When electrons in the conduction band of ST12 germanium is calculated with r2SCAN + spin-orbit coupling (remark: The undoped crystal's own electrons and holes change the coefficient by 10 μV/K or more up to 10¹⁸ per cm³ at 900 K, and the second set's often at heavier doping and lower temperature too. Those values hang on the gap, and on giving electrons and holes the same relaxation time. r2SCAN usually makes a gap too narrow. HSE06 gives these bands a gap of 0.93 eV), the highest power factor normalised by the relaxation time at 300 K with a Seebeck coefficient of magnitude no less than 100 microvolts per K is 5.1 ×10¹⁰ W/(m K² s) and the highest power factor normalised by the relaxation time at 600 K with a Seebeck coefficient of magnitude no less than 100 microvolts per K is 95 ×10¹⁰ W/(m K² s).

When holes in BaSb2 [P21/m] is calculated with r2SCAN + spin-orbit coupling (remark: The undoped crystal's own electrons and holes change the coefficient by 10 μV/K or more up to 10²⁰ per cm³ at 300 K, up to 10²⁰ at 600 K and up to 10²⁰ at 900 K, and the second set's often at heavier doping and lower temperature too. Those values, of which some even have their sign reversed, hang on the overlap, and on giving electrons and holes the same relaxation time. r2SCAN can close a real gap), the (PF/τ)_max (300 K) is 5.4 ×10¹⁰ W/(m K² s), the (PF/τ)_max (600 K) is 11 ×10¹⁰ W/(m K² s) and the (PF/τ)_max (900 K) is 12 ×10¹⁰ W/(m K² s).

When electrons in the conduction band of CdBiO2Cl [P2_1/m] is calculated with HSE06 + spin-orbit coupling, the (PF/τ)_max (300 K) is 6.0 ×10¹⁰ W/(m K² s), the (PF/τ)_max (600 K) is 18 ×10¹⁰ W/(m K² s) and the (PF/τ)_max (900 K) is 30 ×10¹⁰ W/(m K² s).

When holes in CuLaBaTeSe2 [Cmcm] is calculated with r2SCAN + spin-orbit coupling (remark: The undoped crystal's own electrons and holes change the coefficient by 10 μV/K or more up to 10¹⁸ per cm³ at 900 K, and the second set's often at heavier doping and lower temperature too. Those values hang on the gap, and on giving electrons and holes the same relaxation time. r2SCAN usually makes a gap too narrow. HSE06 gives these bands a gap of 1.56 eV), the (PF/τ)_max (300 K) is 5.1 ×10¹⁰ W/(m K² s), the (PF/τ)_max (600 K) is 13 ×10¹⁰ W/(m K² s) and the (PF/τ)_max (900 K) is 20 ×10¹⁰ W/(m K² s).